First-principles data

When an m-Hf0.5Zr0.5O2 (111) slab in vacuum (P21/c, 6 cation layers) (Hf and Zr in alternate planes, bare, doped with 1 La for Hf and 1 interstitial H per 49 Å² cell, dopants in the outermost cation layer) is calculated with r2SCAN+rVV10 (remark: this method missed its lab check), the segregation energy relative to the film center (negative if favorable) is -2.783 eV per La.